DFT results

With r2SCAN meta-GGA, we obtain for a neutral Sn vacancy (site 2 of 6) in Sn3Ge2 (space group Cm) (30-atom cell) (remark: doubtful) a net spin moment of the cell of 0.227 μB and a largest spin moment on one atom of 0.036 μB.

With DFT (PBE), we obtain for SnHgNbTa5 (space group Pmm2, No. 25) a volume of 18.7 Å³ per atom.